{"compound": "MnCN2", "space_group": "No. 166", "system": "P substituting for N (PN), 1 in every 16 substituted", "method": "PBEsol+U", "net spin moment of the cell [μB]": 0.000, "largest spin moment on one atom [μB]": 4.608}
{"compound": "CsNaTiO3", "space_group": "Cmcm", "system": "V substituting for Ti, 1 in 8", "method": "DFT (r2SCAN)", "net spin moment of the cell [μB]": 1, "largest spin moment on one atom [μB]": 0.773}
{"compound": "Mg3BN3", "space_group": "No. 123", "system": "Pt substituting for B (PtB), 1 in every 8 substituted", "method": "v2-sregTM", "remark": "doubtful: the moment doesn't fit the electron count, so bands are partly filled on this k-mesh", "net spin moment of the cell [μB]": 1.669, "largest spin moment on one atom [μB]": 0.647}
{"compound": "MgZnHfO4", "space_group": "No. 74", "system": "neutral Mg-on-Hf antisite (MgHf), supercell size: 28 atoms", "method": "optB88-vdW", "remark": "doubtful: the moment doesn't fit the electron count, so bands are partly filled on this k-mesh", "net spin moment of the cell [μB]": 1.704, "largest spin moment on one atom [μB]": 0.259}
{"compound": "Lu2TiO5", "space_group": "No. 15", "system": "neutral vacant Lu site (VLu), supercell size: 32 atoms", "method": "DFT (r2SCAN)", "net spin moment of the cell [μB]": 3, "largest spin moment on one atom [μB]": 0.778}
{"compound": "MnPdO4", "system": "Cl substituting for O (ClO) (next to 2 Mn and 1 Pd) in a sheet, 1 in every 24 substituted", "method": "r²SCAN+rVV10", "remark": "not the ground state", "net spin moment of the cell [μB]": 17, "largest spin moment on one atom [μB]": 2.697}
{"compound": "Rb3PtH5", "space_group": "No. 127", "system": "neutral Rb interstitial (Rb_{i}), supercell size: 36 atoms", "method": "LC-ωPBE", "remark": "doubtful", "net spin moment of the cell [μB]": 0.250, "largest spin moment on one atom [μB]": 0.032}
{"compound": "Y4OsBr4", "space_group": "No. 15", "system": "Co substituting for Os (CoOs), 1 in every 4 substituted", "method": "vdW-DF2", "net spin moment of the cell [μB]": 1.001, "largest spin moment on one atom [μB]": 0.899}
{"compound": "thortveitite (Sc2Si2O7)", "space_group": "C2/m", "system": "Te substituting for Sc, 1 in 8", "method": "rev-vdW-DF2", "net spin moment of the cell [μB]": 0.999, "largest spin moment on one atom [μB]": 0.448}
{"compound": "Y3Sc4InN8", "space_group": "No. 8", "system": "neutral vacant Sc site (VSc) (site 1 of 4), supercell size: 32 atoms", "method": "DFT (PBEsol)", "remark": "doubtful: the moment doesn't fit the electron count, so bands are partly filled on this k-mesh", "net spin moment of the cell [μB]": 0.735, "largest spin moment on one atom [μB]": 0.150}
{"compound": "Cs2As3", "space_group": "No. 69", "system": "Si substituting for As (SiAs) (site 2 of 2), 1 in every 18 substituted", "method": "DFT (r2SCAN)", "net spin moment of the cell [μB]": 1, "largest spin moment on one atom [μB]": 0.175}
{"compound": "AcOBr", "space_group": "No. 129", "system": "neutral Ac interstitial (Ac_{i}), supercell size: 24 atoms", "method": "mTASK", "net spin moment of the cell [μB]": 1, "largest spin moment on one atom [μB]": 0.275}
{"compound": "AlBN2", "space_group": "No. 115", "system": "neutral vacant B site (VB), supercell size: 32 atoms", "method": "DFT (PBEsol)", "remark": "doubtful: the cell, or its vacuum, may be too small for this result", "net spin moment of the cell [μB]": 0.499, "largest spin moment on one atom [μB]": 0.165}
{"compound": "W2CrSe4Te2", "space_group": "P3m1", "system": "neutral Te-on-W antisite (site 2 of 2), 36-atom cell", "method": "r²SCAN+rVV10", "remark": "doubtful: the moment doesn't fit the electron count, so bands are partly filled on this k-mesh", "net spin moment of the cell [μB]": 9.625, "largest spin moment on one atom [μB]": 3.073}
{"compound": "Fe2P2O7", "space_group": "No. 12", "system": "neutral vacant O site (VO) (site 1 of 3), supercell size: 33 atoms", "method": "PBEsol+SOC", "net spin moment of the cell [μB]": 23.99, "largest spin moment on one atom [μB]": 3.664, "largest orbital moment on one atom, in size [μB]": 0.111}
{"compound": "Rb2LiInF6", "space_group": "No. 225", "system": "neutral vacant In site (VIn), supercell size: 40 atoms", "method": "TASK", "net spin moment of the cell [μB]": 3, "largest spin moment on one atom [μB]": 0.355}